Computed values

[MACE-MPA-0 (machine-learned potential)] MnB2 (P6/mmm), neutral B vacancy, 24-atom cell, B-rich: defect formation energy = 0.14 eV
[LDA] Si2GeSn (P-4m2), neutral Ge-on-Sn antisite, 32-atom cell, from the pure elements: defect formation energy = -0.27 eV
[PET-OMat-S (machine-learned potential)] ZrBrCl (P4/nmm), neutral Cl vacancy, 24-atom cell, from the pure elements: defect formation energy = 2.08 eV
[PET-OMAD-S+D3(BJ) (machine-learned potential)] ordered SnSe1.25S0.75 (Cm), neutral missing selenium atom (v_Se) (site 1 of 3), 24-atom cell, from the pure elements: defect formation energy = 1.49 eV
[r2SCAN] Li2Mg (Cmcm), neutral Mg vacancy, 36-atom cell, Li-rich: defect formation energy = 0.56 eV
[PBE] ordered Zr0.25Ti0.75Si (Cmc21), neutral missing zirconium atom (v_Zr), 32-atom cell, from the pure elements: defect formation energy = 3.39 eV
[PBE+D3(BJ)] Hf2S3Se (P3m1), neutral Se vacancy, 24-atom cell, from the pure elements (remark: doubtful): defect formation energy = 3.67 eV
[optB86b-vdW] MoSi2C3 (P3m1), neutral copper in an interstitial position (Cu_i), 24-atom cell, from the pure elements (remark: doubtful: it includes the strain energy of another functional's geometry): defect formation energy = 2.74 eV
[PBE] Na3Cl2Br (P-6m2), neutral missing sodium atom (v_Na) (next to 6 Cl), 24-atom cell, from the pure elements: defect formation energy = 4.08 eV
[PBEsol] Rh2O3(II)-type In2O3, neutral missing oxygen atom (v_O) (site 1 of 2), 40-atom cell, O-rich: defect formation energy = 3.73 eV
[PBE+D3(BJ)] HfSnS4 (P-3m1), neutral missing hafnium atom (v_Hf), 24-atom cell, from the pure elements: defect formation energy = 8.06 eV
[PET-OMat-S (machine-learned potential)] Sn2Ge5Si (R3m), neutral Si-on-Ge antisite (site 2 of 5), 32-atom cell, from the pure elements: defect formation energy = 0.13 eV
[PBE] diamond-cubic Ge, neutral interstitial germanium (Ge_i), 32-atom cell, from the pure elements (remark: doubtful: it includes the strain energy of another functional's geometry): defect formation energy = 3.91 eV
[PBEsol] LaTaO4 (Cmc21), neutral missing oxygen atom (v_O) (site 2 of 4), 24-atom cell, from the pure elements: defect formation energy = 6.47 eV
[LDA] beta-Si3N4 (P63/m), neutral N interstitial, 28-atom cell, Si-rich (remark: doubtful: it includes the strain energy of another functional's geometry): defect formation energy = 7.17 eV
[PBEsol] B2SbAs (R3m), neutral missing boron atom (v_B) (next to 3 As and 1 Sb), 32-atom cell, from the pure elements (remark: doubtful): defect formation energy = 1.33 eV
[SevenNet-l3i5 (machine-learned potential)] hexagonal Ni2P, neutral antisite phosphorus on the nickel sublattice (P_Ni) (11-fold site), 27-atom cell, Ni-rich: defect formation energy = 3.58 eV
[PBE+D3(BJ)] ordered AlSe0.5S0.5 (R3m), neutral antisite selenium on the sulfur sublattice (Se_S) (site 2 of 2), 32-atom cell, from the pure elements: defect formation energy = 0.50 eV
[SCAN] WMoO6 (P4/n), neutral Mo-on-W antisite, 32-atom cell, from the pure elements (remark: doubtful: it includes the strain energy of another functional's geometry): defect formation energy = 0.67 eV
[PBEsol] In3P2As (Imm2), neutral P-on-In antisite (next to 1 As and 3 P), 30-atom cell, from the pure elements: defect formation energy = 2.20 eV
[LDA] ordered In0.5Ga0.25Al0.25N (P3m1), neutral antisite indium on the gallium sublattice (In_Ga), 32-atom cell, from the pure elements (remark: doubtful: it includes the strain energy of another functional's geometry): defect formation energy = 0.77 eV
[r2SCAN] ThPd4Al8 (C2/m), neutral antisite thorium on the palladium sublattice (Th_Pd), 26-atom cell, from the pure elements: defect formation energy = 4.95 eV
[r2SCAN] NbWSe4 (P-6m2), neutral missing selenium atom (v_Se) (next to 3 Nb), 24-atom cell, from the pure elements (remark: doubtful: it includes the strain energy of another functional's geometry): defect formation energy = 2.21 eV
[PBE] ordered LiCl0.8Br0.2 (I4/mmm), neutral missing lithium atom (v_Li) (next to 6 Cl), 50-atom cell, from the pure elements (remark: doubtful: it includes the strain energy of another functional's geometry): defect formation energy = 4.57 eV